Simulation summary

Within PBEsol on HSE06 geometries, a Fe_Ga-As_N pair in wurtzite gallium nitride (charge 0, spin 5/2, about C3v symmetry, nucleus: Ga with 4 N at 1.94 to 1.96 Å, 3.22 Å from the atom with the most spin, mean of 6 alike) (remark: the isotropic part lacks core polarization) is found to have a gallium-69 contact hyperfine constant of 11.9 MHz and an axial hyperfine coupling constant b of ⁶⁹Ga (with A∥ = a + 2b) of 1.14 MHz.
Within r2SCAN on HSE06 geometries, the point defect Nb_Ga in monoclinic gallium oxide (charge +1, spin 1/2, on the Ga site with 6 O at a mean 2.00 Å, about Cs symmetry, nucleus: Ga with 6 O at 1.92 to 2.08 Å, 3.12 Å from the atom with the most spin, mean of 2 alike) (remark: the isotropic part lacks core polarization; in a test radical the isotropic part was over 25% off the all-electron value) is found to have a gallium-69 contact hyperfine constant of 267 MHz and an axial hyperfine coupling constant b of ⁶⁹Ga (with A∥ = a + 2b) of 2.37 MHz.
Te on As's site next to a vacancy of Ga in zinc-blende GaAs (F-43m) (charge 0, spin 1, about C3v symmetry, nucleus: Ga with 4 As at 2.45 to 2.46 Å, 4.85 Å from the atom with the most spin, mean of 3 alike) was studied in HSE06 (remark: the ground state is unsure; probably depends on the cell's size; the isotropic part lacks core polarization), where its gallium-69 contact hyperfine constant equals -6.91 MHz and its axial hyperfine coupling constant b of ⁶⁹Ga (with A∥ = a + 2b) equals 0.15 MHz.
Within HSE06, the point defect Pt_Ga in zinc-blende gallium phosphide (F-43m) (charge +1, spin 1, about Cs symmetry, nucleus: Ga with 4 P at 2.35 to 2.38 Å, 3.9 Å from the atom with the most spin) (remark: the ground state is unsure; the isotropic part lacks core polarization) is found to have a gallium-69 contact hyperfine constant of 30.7 MHz and an axial hyperfine coupling constant b of ⁶⁹Ga (with A∥ = a + 2b) of 3.92 MHz.